First-principles data

Compound	Space group	Theory	Remark	Excess enthalpy over a mechanical mixture of Amm2 Ga4P3As and Amm2 Ga4N3As [meV/atom]
Ga4P2NAs	Ima2, no. 46	DFT-PBE	doubtful: it includes the strain energy of another functional's geometry	70.43